formula & case & theory & remark & reaction enthalpy ΔH at T = 298 K [eV] \\
\hline
reaction Rh(CH2CHCH2)3(g) + 9/2 N2H4(g) → Rh(s) + 9 HCN(g) + 12 H2(g) & - & ωB97M(2) with measured sublimation enthalpies & the same calculation in ωB97M-V missed its lab check & 5.89 \\
reaction Ir(MeCp)(cod)(g) + 14 HCOOH(g) → Ir(s) + 28 CO(g) + 47/2 H2(g) & cod: 1,5-cyclooctadiene & CCSD(T) with measured sublimation enthalpies & - & 20.51 \\
ruthenium deposition via RuCl₄(g) → Ru(s) + 2 Cl₂(g) & - & ωB97M-V with measured sublimation enthalpies & this method missed its lab check & 0.87 \\
reaction 3 AlH3(N(CH3)3)(g) + MoF6(g) → Mo(s) + 3 AlHF2(g) + 3 N(CH3)3(g) + 3 H2(g) & - & ωB97M-V with measured sublimation enthalpies & this method missed its lab check & -7.08 \\